Simulation summary

The (11-20) surface of wurtzite MgS (P63mc) (14.1 Å film) was studied in HSEsol, where its theoretical bandgap energy equals 4.41 eV.

A (110) film of Sc3Ru2Co (about 9 Å thick ({110} on the underlying cubic axes), with Mg for the outermost Co) was studied in DFT (r2SCAN), where its theoretical bandgap energy equals 0.00 eV.

Within hybrid DFT (HSE06), the (11-20) ZrCrCN surface (R3m) (7.9 Å thick film) (remark: not the ground state) is found to have a theoretical bandgap energy of 0.00 eV.

In the lab, bulk NbAl3 (tI8 (Al3Ti type), I4/mmm) shows a band gap of 0 eV (a metal, no gap). the (100) D022 niobium trialuminide surface (3.8 Å thick film) was studied in PBEsol+DMFT, where its theoretical bandgap energy equals 0.00 eV.

GaZnCuSe3 (Cm) was studied in hybrid DFT (HSE06), where its theoretical bandgap energy equals 1.16 eV.

Within WC, a (100) film of InSrP (~7 Å thick, indexed on the ordered crystal's axes) is found to have a theoretical bandgap energy of 0.00 eV.

Within HISS+SOC, the (100) SnZrO4 surface (I-4m2) (9.9 Å thick film) is found to have a theoretical bandgap energy of 4.84 eV.

the (100) IrRuCaSi2 surface (I-4m2) (8.2 Å thick film) was studied in DFT-LDA, where its theoretical bandgap energy equals 0.00 eV.

Within DFT (PBEsol), the (010) NbTa2AsP2 surface (Amm2) (5.0 Å thick film) is found to have a theoretical bandgap energy of 0.00 eV.

ordered Ga2Si0.5Ge0.5Te (I-4) was studied in HSEsol, where its theoretical bandgap energy equals 1.23 eV.

Within hybrid DFT (HSE06), Cu4Pd4Mn (I4/mmm) is found to have a theoretical bandgap energy of 0.00 eV.

CoLaBC (P4/nmm) was studied in hybrid DFT (HSE06), where its theoretical bandgap energy equals 0.00 eV.

YScO2 (R-3m) was studied in HSE12s, where its theoretical bandgap energy equals 0.00 eV.

Within hybrid DFT (HSE06), the (10-10) AlZn2Pd6La3 surface (P-3m1) (14.7 Å thick film) is found to have a theoretical bandgap energy of 0.00 eV.

the (10-10) PdRh2Mg6 surface (P-3m1) (7.8 Å thick film) was studied in DFT-LDA, where its theoretical bandgap energy equals 0.00 eV.

Within HISS, SnNbY (P4/nmm) is found to have a theoretical bandgap energy of 0.00 eV.